Calculations on an O atom (bonded to 4 In; 3.58 Å from the defect) at interstitial H (charge -1; as a hydroxyl; nearest metals In at 2.6 Å, In at 2.6 Å, In at 2.6 Å, In at 2.7 Å and In at 3.4 Å) in amorphous In-Ga-Zn oxide (In:Ga:Zn = 10:1:1) with HSE06 on r2SCAN geometries (remark: such values missed their lab check; a learned potential made the glass; it may ionize in a larger cell; metals trap two of the electrons, and in HSE06 such forms are almost never as stable as charge +1) yield a ¹⁷O NMR quadrupolar coupling parameter C_Q of 3.76 MHz. With HSE06 on r2SCAN geometries, we obtain for an O atom (bonded to 1 In and 3 Zn at 1.98 to 2.15 Å) in amorphous In-Zn oxide (In:Zn = 1:2) (defect-free, quenched sample 2) (remark: such values missed their lab check; a learned potential made the glass) a ¹⁷O NMR quadrupolar coupling parameter C_Q of 3.20 MHz. With HSE06 on r2SCAN geometries, we obtain for an O atom (bonded to 3 In and 1 Zn at 2.14 to 2.19 Å) (the higher in coupling of 2 such) in non-crystalline In–Ga–Zn oxide with [In]:[Ga]:[Zn] = 4:1:1 (pristine structure from quench run 2) (remark: such values missed their lab check; a learned potential made the glass) a ¹⁷O NMR quadrupolar coupling parameter C_Q of 3.51 MHz. Calculations on an O atom (bonded to 2 In and 1 Ga; 2.59 Å from the defect) at interstitial H (charge -1; as a hydroxyl; nearest metals Zn at 2.4 Å, Ga at 2.6 Å, In at 2.6 Å, In at 2.9 Å and Zn at 3.2 Å) in amorphous InGaZnO4 with LAK on r2SCAN geometries (remark: such values missed their lab check; a learned potential made the glass; it may ionize in a larger cell; metals trap two of the electrons, and in HSE06 such forms are almost never as stable as charge +1; includes a lasting rearrangement of the glass) yield a ¹⁷O NMR quadrupolar coupling parameter C_Q of 2.47 MHz. Calculations on an O atom (bonded to 2 In and 1 Zn at 1.94 to 2.16 Å) in non-crystalline In-Zn oxide of metal composition In:Zn = 1:3 (pristine structure from quench run 2) with r²SCAN (remark: such values missed their lab check; a learned potential made the glass) yield a ¹⁷O NMR quadrupolar coupling parameter C_Q of 4.49 MHz and a η$_{Q}$ of 0.55. Calculations on an O atom (bonded to 1 In, 2 Ga and 1 Zn; 3.11 Å from the defect) at interstitial H (charge -1; as a hydroxyl; nearest metals Ga at 2.3 Å, Zn at 2.6 Å, Ga at 2.7 Å, Zn at 2.9 Å and Zn at 3.3 Å) in non-crystalline In–Ga–Zn oxide with [In]:[Ga]:[Zn] = 1:3:2 with LAK on r2SCAN geometries (remark: such values missed their lab check; a learned potential made the glass; metals trap two of the electrons, and in HSE06 such forms are almost never as stable as charge +1) yield a ¹⁷O NMR quadrupolar coupling parameter C_Q of 2.54 MHz. Calculations on an O atom (bonded to 1 In, 1 Ga and 1 Zn at 1.83 to 2.03 Å) in non-crystalline In–Ga–Zn oxide with [In]:[Ga]:[Zn] = 4:2:3 (pristine structure from quench run 4) with LAK on r2SCAN geometries (remark: such values missed their lab check; a learned potential made the glass) yield a ¹⁷O NMR quadrupolar coupling parameter C_Q of 3.71 MHz. Calculations on an O atom (bonded to 2 In and 2 Zn; 3.34 Å from the defect) at interstitial H (charge -1; as a hydroxyl; nearest metals In at 2.5 Å, In at 2.7 Å, Zn at 2.8 Å, Zn at 2.8 Å and In at 2.9 Å) in amorphous In-Ga-Zn oxide (In:Ga:Zn = 2:1:1) with HSE06 on r2SCAN geometries (remark: such values missed their lab check; a learned potential made the glass; the structure isn't a minimum in HSE06; metals trap two of the electrons, and in HSE06 such forms are almost never as stable as charge +1; includes a lasting rearrangement of the glass) yield a ¹⁷O NMR quadrupolar coupling parameter C_Q of 3.25 MHz.